DFT results

GW (G₀W₀@r2SCAN) gives Sc2VO8As (I-4m2) a theoretical minimum direct energy gap of 5.50 eV, a quasiparticle renormalization factor Z at the VBM of 0.75, a spectral weight of the quasiparticle peak at the CBM of 0.75, a theoretical band gap with SOC of 5.50 eV and a theoretical lowest direct bandgap including spin-orbit interaction of 5.50 eV.

r2SCAN predicts that the Sc-Au-In compound ScAuIn (P63/mmc) has an average Bader volume per Sc atom of 11.3 Å3, an average Bader volume per Au atom of 27.3 Å3 and an average Bader volume per In atom of 21.9 Å3.

r2SCAN predicts that the Pt-In compound Pt7In (Fm-3m) has an EFG Vzz (In) of 0.00 ×10²¹ V/m².

r2SCAN gives AcScGeO5 (C2/c) an energy separation ΔE to the next valence band of 0.03 eV.